| compound | method | remark | ΔH$_r$(T = 298 K) [kJ/mol] |
|---|---|---|---|
| gas-phase reaction cyclo[C(CH3)(SiH3)CHCHCHCH] → cyclo[CH(CH3)CHCHCHCH] + SiH2 | RPBE//PBE0-D3(BJ) | not checked against measurements | 214.3 |